Within HSE, AgSnS2O8 [R-3] is found to have an electronic permittivity of 3.46, a refractive index of 1.86, a birefringence of 0.002, a reflectance below the gap of 0.090 and an electronic polarisability of 16.3 Å³ per formula unit.
Within r²SCAN, Ba3In2O5Te [P4/mmm] is found to have a states at Fermi level with spin-orbit coupling of 0.007 per eV per atom.
Within r2SCAN+rVV10, La4N2Te2Se [C2/m] is found to have a rms displacement along one axis at 0 K (La) of 0.035 Å, a rms displacement along one axis at 0 K (N) of 0.059 Å, a rms displacement along one axis at 0 K (Te) of 0.041 Å and a rms displacement along one axis at 0 K (Se) of 0.042 Å.
PrOI (praseodymium oxyiodide) [P4/nmm] (at 600 K) was studied in r2SCAN+rVV10, where its lattice thermal conductivity within one 100 nm grain (a) equals 3.4 W/(m K), its lattice thermal conductivity within one 100 nm grain (b) equals 3.4 W/(m K) and its lattice thermal conductivity within one 100 nm grain (c) equals 0.43 W/(m K).